{"formula": "amorphous-phase InGaZnO4", "case": "O atom (bonded to 2 In and 1 Ga; to 2 In, 1 Ga and 1 Zn without the defect; 2.88 Å from the defect) at an O vacancy holding one H (charge +1; as H on metal; the missing O was bonded to 1 In, 2 Ga and 1 Zn; nearest metals Zn at 2.0 Å, Ga at 2.2 Å, In at 2.3 Å, Zn at 3.3 Å and Ga at 3.4 Å)", "xc": "HSE06 on r2SCAN geometries", "remark": "such values missed their lab check; a learned potential made the glass; includes a lasting rearrangement of the glass; the sign means little, as η is near 1", "quadrupole coupling C_Q of ¹⁷O [MHz]": -2.45}